Calculated properties

hybrid DFT (HSE06) predicts that LuO4S3Y3 [#38] (remark: doubtful: it includes the strain energy of another functional's geometry) has a ΔH_mix relative to Y4S3O4 (Amm2) and Lu4S3O4 (Amm2) of -2.728 meV atom⁻¹.